We ran DFT (LDA) on ordered Hf0.25Zr0.75S0.5SeTe0.5 in Cm, #8 (remark: doubtful: it includes the strain energy of another functional's geometry) and found that its ΔE_mix vs. Pm Zr2SSe2Te and Pm Hf2SSe2Te is 1.429 meV per atom.